Computed values

formula & case & functional & remark & result \\
\hline
clean NiAl(110) & MoCl5 adsorbed on a full inhibitor layer of butanethiol (bound by BuSH → C4H9S* + ½ H2; 6.5 per nm²), less one molecule per cell,, 0.92 nm² cell, gas at 10 Pa & transition-state theory on optB88-vdW//r2SCAN+rVV10 & not checked against measurements; each molecule is taken to wait as the bound ion; the adsorbed precursor is ionized, so this holds only at about one per cell; the reference layer relaxed to a lower form; with estimated vibrations & log10 θeq of the intact molecule at 400 °C, neglecting reactions -1.8 \\
clean TiN(100) & reaction RuCpEt(CO)2 → Ru(C5H5)(CO)2* + Et* (RuCpEt(CO)2 = dicarbonyl(cyclopentadienyl)(ethyl)ruthenium) at a full inhibitor layer of acetylacetone (enol) (bound by Hacac → C5H7O2* + ½ H2; 3.4 per nm²), less one molecule per cell,, 1.78 nm² cell, gas at 10 Pa & transition-state theory on r2SCAN+rVV10 & not checked against measurements; its electronic state is in doubt; with estimated vibrations & activation energy for reaction out of the adsorbed state from the Arrhenius equation at 250 °C 0.86 eV; log10 of the prefactor of the reaction from the adsorbed state in s⁻¹ at 250 °C 13.7; log10 of the forward rate constant from the adsorbed state (s⁻¹) at 250 °C 5.4; log10 of the back-reaction rate constant in s⁻¹ at 250 °C -0.4; log10 of the site-normalised forward rate (s⁻¹) at 250 °C, reverse step neglected -4.6 \\
clean W(110) & reaction AlMe3 → C3H8Al* + H* (by C-H scission; AlMe3 = trimethylaluminium) at a full inhibitor layer of butanethiol (bound by BuSH → C4H9S* + ½ H2; 6.1 per nm²), less one molecule per cell,, 1.48 nm² cell, gas at 10 Pa & transition-state theory on r2SCAN+rVV10 & not checked against measurements; from a constrained structure, not a true saddle; the inhibitors move aside, over an unknown barrier; the reference layer relaxed to a lower form; the top may be a constrained point on the way into the layer; with estimated vibrations & log10 of the prefactor of the reaction from the adsorbed state in s⁻¹ at 250 °C 12.1 \\
clean Cu(100) & reaction RuO4 → RuO3* + O*, 1.01 nm² cell & rev-vdW-DF2//r2SCAN+rVV10 & r2SCAN+rVV10 missed its lab check on barriers; a higher saddle may lie on the way; the path was followed in a higher electronic state & ΔE‡ (from the adsorbed state) 0.26 eV; saddle-point energy relative to the isolated reactants -2.37 eV \\
clean Ru(0001) & reaction C4H7O2* + H2O → nPrCOOH + OH* at a full inhibitor layer of butanoic acid (bound by nPrCOOH → C4H7O2* + ½ H2; 6.3 per nm²), 1.57 nm² cell & rev-vdW-DF2//r2SCAN+rVV10 & r2SCAN+rVV10 missed its lab check on layers' densities and losses; the saddle may be that of another motion & saddle-point energy relative to the isolated reactants 0.34 eV \\
disordered RuO2 layer on Ru(0001), with 3.8 OH per nm² (a model of ruthenium's native oxide) & reaction O-H* + Ta(NMe2)5 → O-Ta(NMe2)4* + HNMe2 (Ta(NMe2)5 = pentakis(dimethylamido)tantalum), 1.57 nm² cell & r2SCAN+rVV10 & its electronic state is in doubt; one patch of a glass that a learned potential made & product-state length of the newly formed Ta–O bond 2.02 angstrom \\
clean Rh(111) & reaction [C6H6N]* + Ru(tmm)(CO)3 → [C6H6N]Ru(tmm)(CO)2* + CO (Ru(tmm)(CO)3 = tricarbonyl(trimethylenemethane)ruthenium) at a full inhibitor layer of aniline (bound by aniline → C6H6N* + ½ H2; 3.0 per nm²), less one molecule per cell,, 0.99 nm² cell & optB88-vdW//r2SCAN+rVV10 & not checked against measurements; from a constrained structure, not a true saddle; its electronic state is in doubt; r2SCAN+rVV10's magnetism here may be an artefact & saddle-point energy relative to the isolated reactants -0.37 eV; ΔE‡ (from the adsorbed state) 0.49 eV \\
chlorinated (-111) surface of monoclinic HfO2 with terminal and bridging Cl coverages of 2.3 and 6.9 nm⁻², respectively & reaction Ru(tmm)(CO)3 → Ru(tmm)(CO)2* + CO (Ru(tmm)(CO)3 = tricarbonyl(trimethylenemethane)ruthenium), 1.31 nm² cell & HSE06-D3(BJ)//r2SCAN+rVV10 & not checked against measurements; includes the strain of a crowded layer & energy change of reaction from isolated reactants to adsorbed products 0.70 eV; net reaction energy with reactants and products at infinite separation 0.95 eV; desorption energy of the gaseous by-product 0.25 eV \\